Calculated properties

[r²SCAN] CaMg5As4 (space group P-3m1): E_f = -0.95 eV/atom
[r²SCAN] Y2Ni2Pt5Ga (space group P4/mbm): E_f = -0.87 eV/atom
[r²SCAN] B2 LuAu (space group Pm-3m, No. 221): E_f = -0.92 eV/atom
[r²SCAN] Sc2Ru6BC (space group Fm-3m): E_f = -0.32 eV/atom
[r2SCAN+rVV10] rhombohedral CaAg8Te6 (space group R-3, No. 148): E_f = -0.26 eV/atom
[r²SCAN] monoclinic Ba8ZnGa2 (space group C2/m, No. 12): E_f = -0.20 eV/atom
[r2SCAN+U] monoclinic CeAm2TaO6 (space group P21/c, No. 14): E_f = -3.34 eV/atom
[r²SCAN] Ca4YPt5 (space group P4/mmm): E_f = -1.02 eV/atom
[r²SCAN] monoclinic LiRhP2O7 (space group P21, No. 4): E_f = -2.06 eV/atom
[r²SCAN] orthorhombic RbLiNp2S4 (space group Cmcm, No. 63): E_f = -1.95 eV/atom
[r²SCAN] cubic VWMo2 (space group Fm-3m, No. 225): E_f = -0.11 eV/atom
[r²SCAN] CrRh2Ir5 (space group I4/mmm): E_f = -0.13 eV/atom
[r²SCAN] tetragonal Li3TiPt4 (space group I4/mmm, No. 139): E_f = -0.78 eV/atom
[r2SCAN+rVV10] monoclinic EuYCl4 (space group C2/c, No. 15): E_f = -2.59 eV/atom
[r2SCAN+rVV10] Tutton's salt (NH4)2Mg(SO4)2·6H2O: E_f = -1.19 eV/atom
[r2SCAN+rVV10] monoclinic Ba2N2Te (space group C2/m, No. 12): E_f = -1.24 eV/atom
[r²SCAN] Nb12Al3Sn (space group Pmmm): E_f = -0.23 eV/atom
[r²SCAN] orthorhombic Ti6Co5Pt (space group Immm, No. 71): E_f = -0.49 eV/atom
[r²SCAN] orthorhombic SrZn3 (space group Pnma, No. 62): E_f = -0.22 eV/atom
[r2SCAN+rVV10] C3H3N7O3 (space group P-1): E_f = 0.03 eV/atom
[r2SCAN+U] scheelite ErCrO4: E_f = -2.81 eV/atom
[r²SCAN] tetragonal MoRu5Si4 (space group P4/mmm, No. 123): E_f = -0.55 eV/atom
[r²SCAN] tetragonal Ti2NbCu (space group P4/mmm, No. 123): E_f = -0.01 eV/atom
[r²SCAN] monoclinic Sr2Cu2Zn3 (space group C2/m, No. 12): E_f = -0.17 eV/atom